Calculations on the thermal ALD cycle NbBr5 → purge → SiH4 → purge → H2 → purge for NbSi2 on the Si-terminated (10-12) surface of NbSi2 (doses: 10 Pa for 2 s then 100 Pa for 10 s then 100 Pa for 10 s, with 5 s purges) with a mean-field microkinetic model on RPBE//rev-vdW-DF2 (worse than guessing on published processes) (remark: this model missed its lab check; some by-products' volatility is assumed; saturation is unsure, as dense layers rebuild the surface; etching; that may be false, as this functional puts deposition too far uphill; the amount may depend on the film's assumed reach) yield a net number of Nb atoms deposited per unit area per cycle at 200 °C of -3.6 atoms/nm², a net number of Si atoms deposited per unit area per cycle at 200 °C of -7.3 atoms/nm², a net number of Nb atoms deposited per unit area per cycle at 300 °C of -5.0 atoms/nm², a net number of Si atoms deposited per unit area per cycle at 300 °C of -10 atoms/nm², a net number of Nb atoms deposited per unit area per cycle at 400 °C of -5.0 atoms/nm² and a net number of Si atoms deposited per unit area per cycle at 400 °C of -10 atoms/nm².